Compound	System	Theory	Remark	Co-adsorption energy of both molecules before reaction (negative if bound) [eV]	Reaction energy (from the separated reactants to the separated products) [eV]	Reaction energy (from the separated reactants to the adsorbed products, before desorption) [eV]
a-SiO2 with 4.1 OH/nm²	etch step (*O)3Si(OH) + HF(g) + MeOH(g) → (*O)3SiF + CH3OH(g) + H2O(g) (HF replacing OH, with MeOH as the proton's relay), initial first coordination shell of one Si: four O neighbors at 1.59, 1.61, 1.64, 1.65 Å, in-plane cell area 1.45 nm²	ωB97M-V//r2SCAN+rVV10 with a CCSD(T) cluster correction	not checked against measurements; one patch of a glass that a learned potential made; one site of one small amorphous model; the surface is metastable, as it has a lower form	-1.29	-0.12	-0.91